formula, space group, functional, remark, formation energy [eV/atom], expt.
Br3ClKPdTl, "Pm, #6", MACE-MPA-0 (machine-learned potential), -, -1.11, -
GeMoRu, "P-6m2, #187", RPA@r2SCAN, -, -0.16, -
MgSn, "Pm-3m, #221", r2SCAN+SOC, -, -0.03, -
Ca3Sn, "Pm-3m, #221", DFT-PBEsol, -, -0.49, -
GeIrPd, "P-62m, #189", TM, -, -0.31, -
Ca2LaNbO6, "R3, #146", DFT (LDA), -, -3.42, -
Ti7GaN2, Fm-3m, r2SCAN+SOC, doubtful: it includes the strain energy of another functional's geometry, -0.96, -
Ag8In, "I4/mmm, #139", DFT (r2SCAN), -, -0.02, -
AlBi4In3, "P-43m, #215", DFT-PBEsol, -, 0.07, -
AlMoNbTi, "P4mm, #99", DFT (r2SCAN), -, -0.32, -
O4WZr, "Pc, #7", DFT (r2SCAN), -, -2.70, -
AuCl6Zr, "P-1, #2", PET-OMat-S (machine-learned potential), doubtful: it includes the strain energy of another functional's geometry, -1.33, -
BCa2HN2, "R-3m, #166", DFT (r2SCAN), -, -1.16, -
WC-type TaC, P-6m2, DFT (LDA), -, -0.26, "TaC (cubic face-centered, Fm-3m): formation enthalpy = -34 kcal/mol"
NbP, Cmcm, RPA@r2SCAN, -, -0.79, -
B2Ni2Sc, "C2/c, #15", hybrid DFT (HSE06), doubtful: it includes the strain energy of another functional's geometry, -0.56, -
In2GaAsBi2, I-4m2, DFT (LDA), -, -0.04, -
Ga2AsBi, I-42d, DFT (r2SCAN), -, -0.21, -
AlAs2Ga, "R-3m, #166", DFT (r2SCAN), -, -0.14, -
AgKSe4TaTl, "I222, #23", DFT (r2SCAN), -, -0.83, -
LaAgPt2Zn2, Cccm, r2SCAN+SOC, -, -0.67, -
IrAsSe, P213, rev-vdW-DF2, -, -0.45, -
NbPt2, I4/mmm, TPSS, doubtful: it includes the strain energy of another functional's geometry, -0.64, -
Zr4S2Se5Te, P3m1, r2SCAN+D3(BJ), -, -1.58, -